{"compound": "LaMg₆Ge₂", "space_group": "#12", "method": "DFT-r2SCAN", "weight gain in the first step of aluminum uptake [%]": 18.8}
{"compound": "Tl₂ZrO₃", "space_group": "#11", "method": "DFT-r2SCAN", "weight gain in the first step of aluminum uptake [%]": 2.5}
{"compound": "Y₂CuAl₃", "space_group": "#166", "method": "DFT-r2SCAN", "weight gain in the first step of aluminum uptake [%]": 10.0}
{"compound": "Tm2NbCo2", "space_group": "Immm", "method": "DFT-r2SCAN", "weight gain in the first step of aluminum uptake [%]": 6.1}
{"compound": "ScZr₂In", "space_group": "#139", "method": "DFT-r2SCAN", "weight gain in the first step of aluminum uptake [%]": 1.6}
{"compound": "ZrCu2Al5", "space_group": "I4/mmm", "method": "DFT-r2SCAN", "weight gain in the first step of aluminum uptake [%]": 15.3}
{"compound": "WAlGe", "space_group": "P3212", "method": "DFT-r2SCAN", "weight gain in the first step of aluminum uptake [%]": 15.9}
{"compound": "Y2FeC2", "space_group": "C2/m", "method": "DFT-r2SCAN", "weight gain in the first step of aluminum uptake [%]": 2.6}